PBEsol run on Y-doped tetragonal (P42/nmc) ZrO2 with Y on 12.5% of cation sites and compensating vacancies on 3.12% of O sites, clamped to the polar phase's (001) plane at 0% biaxial strain, in its own lowest orientation, one quasi-random Zr28Y4O62 cell (remark: not checked against measurements; the tetragonal cell is distorted, and is tetragonal only on average) finished: average high-frequency dielectric constant ε_∞ = 5.35
HSE06 run on 4H-SiC, H in an interstitial position neighboring a Ti dopant on a Si site, on the quasi-cubic site of Si, net spin 1 μB at charge 0 and 0 μB at charge -1, in a metastable form at charge 0 (remark: one charge is never the lowest (negative U)) finished: (0/-) acceptor level above the valence band = 0.73 eV, (0/-) acceptor level below the conduction band = 2.41 eV
HSE06 on r²SCAN geometries run on non-crystalline In-Zn oxide of metal composition In:Zn = 1:1, O atom (bonded to 4 In; 3.45 Å from the defect) at an O vacancy with one H 4.1 Å away (charge -1; as H on metal; the missing O was bonded to 2 In and 2 Zn; the metals nearest to the vacant site are Zn at 1.6 Å, In at 1.8 Å, In at 2.5 Å, In at 3.1 Å and Zn at 3.3 Å) (remark: such values missed their lab check; a learned potential made the glass; metals trap two of the electrons, and in HSE06 such forms are almost never as stable as charge +1) finished: electric quadrupole coupling constant C_Q of the O-17 nucleus = -3.21 MHz
binary-encounter-Bethe (BEB) theory on Hartree-Fock orbitals with an ωB97M-V threshold run on gaseous MoCl4(NCMe)2, name: bis(acetonitrile)tetrachloromolybdenum (remark: not checked against measurements; its ionization threshold is unsure) finished: total electron ionization cross section at 10 eV = 0.411 Å², total electron ionization cross section at 12 eV = 1.65 Å²
HSE06 ΔSCF on r²SCAN+rVV10 geometries run on monoclinic ZrO2(-111) hydroxylated to 4.5 bridged OH groups/nm², surface Zr atom (bonded to 7 O, and to F of the adsorbate; 1.6 Å below the adsorbate-free surface's top heavy atom) beside intact adsorbed WF6, coverage 0.75 per nm² (remark: its lab check passed, but had no case like this; its calibration, in a metal, may not carry over; a bond of the surface opens; less sure for a transition metal in a compound) finished: Zr 3d5/2 binding energy (referenced to the vacuum level of the adsorbate-free surface, calibrated to one measured line) = 186.63 eV
HSE06 on r²SCAN geometries run on non-crystalline In-Zn oxide of metal composition In:Zn = 2:1, O atom (bonded to 3 In; 3.09 Å from the defect) at interstitial H (charge -1; as H on metal; nearest metals In at 1.8 Å, In at 1.9 Å, Zn at 2.6 Å, In at 3.2 Å and Zn at 3.5 Å) (remark: such values missed their lab check; a learned potential made the glass; usually not the lowest form at this charge) finished: electric quadrupole coupling constant C_Q of the O-17 nucleus = 5.57 MHz
RPBE + harmonic transition-state theory on rescaled rev-vdW-DF2 geometries and vibrations run on near-surface H out-diffusion in Pt(111), the most weakly bound atom of an adsorbed layer of 10.6 H atoms/nm² (5 per cell), with the others left on the surface, from its most stable site up to 2.15 Å deep to that on the surface, no tunneling (remark: not checked against measurements) finished: log₁₀(k/s⁻¹) at 200 °C = 11.5, log₁₀(k/s⁻¹) at 300 °C = 11.8, log₁₀(k/s⁻¹) at 400 °C = 12.0
r²SCAN+rVV10 run on HBr-covered Si(100), 5.1 molecules/nm² adsorbed on the clean p(2×2) buckled-dimer reconstruction, removal of one surface atom as SiBr4(g), 1.18 nm² cell (remark: not checked against measurements; a rebuilt layer, which a real surface needn't reach; an upper bound) finished: energy required for removal at the least strongly held site found, any ligands being taken from the surface = 3.14 eV
r²SCAN+rVV10//rev-vdW-DF2 run on adsorbed HCO on Mo(110) with preadsorbed (CH3)3CN at 2.9 per nm², 1.75 nm² cell (remark: the same calculation in rev-vdW-DF2 missed its lab check on clean surfaces) finished: formation energy w.r.t. CH4(g) + H2O(g) + H2(g) = 0.68 eV
HSE06 run on germanium dangling bond with three germanium neighbors after chlorine addition, close to the interface of GeO2 with Ge(001), 0.8 Å into the Ge from interface 1 (remark: one site in one model) finished: net spin magnetic moment in charge state 0 = 0.00 μ_B, closest-neighbor bond length of the Cl atom, to Ge, charge state 0 = 2.170 Å, net atomic charge on the Cl atom from IAO population analysis, charge state 0 = -0.25 e
PBEsol run on Mn at the coincidence-site interface formed by joining Cu(111) to Mo(110), one solute atom per 1.11 nm², matched at 10:8 surface cells, rotated by 5.3°, Mo strained by 0.3% and -1.7% (remark: the same calculation in r2SCAN missed its lab check; an idealized interface, with no sites tried inside the Mo; the conductor would break within itself first) finished: free-surface minus interface segregation energy per solute atom (Rice-Wang, negative = embrittling), with the solute on the Mo fracture surface = 0.61 eV
r²SCAN+rVV10 run on O2 on NH2-functionalized α-cristobalite SiO2(101) (4.9 NH2 per nm²), coverage 0.61 per nm², intact (remark: the surface is metastable, as it has a lower form) finished: shortest nonbonded distance from O of the adsorbed species to H of the substrate surface = 2.52 Å, largest adsorption-induced change in O-O bond length = 0.001 Å